At the r2SCAN meta-GGA level, tetragonal Ni$_2$B (100) in No. 140 (film thickness 4.9 Å) shows a work function of 4.35 eV.
According to DFT (PBEsol), a (111) film of Ag (roughly 9 angstroms thick) has a work function of 4.67 eV.
Experiment gives ZrSi2 (Cmcm) a work function of 3.95 eV. According to DFT (PBEsol), C49 ZrSi$_2$ (001) (film thickness 9.1 Å) has a work function of 4.35 eV.
At the DFT (PBE) level, FeB-type TiSi (100) (film thickness 13.1 Å) shows a work function of 2.95 eV.
In the lab, HfB2 (P6/mmm) shows a work function of 3.85 eV. According to DFT (PBEsol), AlB2-type HfB$_2$ (11$\bar{2}$0) in No. 191 (film thickness 9.4 Å) has a work function of 4.35 eV.
As measured, TaC (Fm-3m) has a work function of 3.8 eV. At the DFT (PBEsol) level, cubic TaC (110) in No. 216 (film thickness 15.3 Å) shows a work function of 4.13 eV.
At the DFT (PBEsol) level, monoclinic RuCoSi$_2$ (100) in No. 4 (film thickness 9.1 Å) shows a work function of 4.48 eV.
As measured, Co (fcc, Fm-3m) has a work function of 5 eV. At the DFT (PBEsol) level, fcc Co (001) (film thickness 6.9 Å) shows a work function of 4.76 eV.
According to DFT (PBEsol), tetragonal TiWNi$_2$ (110) in No. 123 (film thickness 5.6 Å) has a work function of 4.17 eV.
At the DFT (PBEsol) level, the (100) surface of IrCo2Pt in I-4m2 (5.5 Å film) shows a work function of 5.21 eV.
According to MS2, a (11-20) film of CaAlSi (thickness ≈ 10 Å, indices referred to the ordered cell) has a work function of 4.29 eV.
At the DFT (PBE) level, a (111) film of Fe (ca. 12 Å thick, outermost iron exchanged for molybdenum) (remark: doubtful) shows a work function of 3.57 eV.
At the DFT (PBEsol) level, a (001) film of MgFe$_2$O$_3$ (ca. 13 Å thick, outermost iron exchanged for manganese) (remark: doubtful) shows a work function of 3.10 eV.
At the DFT-LDA level, orthorhombic IrPtGe$_2$ (100) in No. 31 (film thickness 5.5 Å) shows a work function of 5.01 eV.
According to r2SCAN meta-GGA, a (110) film of W (roughly 13 angstroms thick) has a work function of 4.88 eV.
At the DFT (PBE) level, trigonal PtZnSn$_2$ (11$\bar{2}$0) in No. 164 (film thickness 6.6 Å) shows a work function of 4.44 eV.